{"compound": "BaY2(O2)F6", "space_group": "C2/m", "system": "(110) surface", "method": "r2SCAN+rVV10", "IP [eV]": 5.48}
{"compound": "Na₃BSe₃", "space_group": "P2₁/c", "system": "(001) surface", "method": "DFT (r2SCAN)", "IP [eV]": 4.77}
{"compound": "InV₃O₉", "space_group": "C2/m", "system": "(101̄) surface", "method": "r2SCAN+rVV10", "IP [eV]": 7.54}
{"compound": "MoO₃", "space_group": "Pbcn", "system": "(001) surface", "experiment": "MoO3 (Pnma): ionisation energy 9.5 eV", "method": "DFT (r2SCAN)", "IP [eV]": 8.02}
{"compound": "HfZr₂TiO₈", "space_group": "P1̄", "system": "(211) surface", "method": "DFT (r2SCAN)", "IP [eV]": 7.31}
{"compound": "SnGeSi₂", "space_group": "I4̄2d", "system": "(100) surface", "method": "DFT (r2SCAN)", "IP [eV]": 5.09}
{"compound": "CuRhO₂", "space_group": "P6₃/mmc", "system": "(101̄0) surface", "method": "r2SCAN+U", "IP [eV]": 5.19}
{"compound": "GaAlF₆", "space_group": "R3̄", "system": "(011̄2) surface", "method": "DFT (r2SCAN)", "IP [eV]": 10.00}
{"compound": "Rb₂O₂", "space_group": "Immm", "system": "(011) surface", "method": "DFT (r2SCAN)", "IP [eV]": 1.75}
{"compound": "CsCuGeSe₃", "space_group": "Fddd", "system": "(011) surface", "method": "DFT (r2SCAN)", "IP [eV]": 3.86}
{"compound": "HfS₂", "space_group": "P6₃/mmc", "system": "(0001) surface", "method": "r2SCAN+rVV10", "IP [eV]": 6.94}
{"compound": "CaGa₂N₂", "space_group": "R3̄m", "system": "(101̄4) surface", "method": "DFT (r2SCAN)", "IP [eV]": 3.29}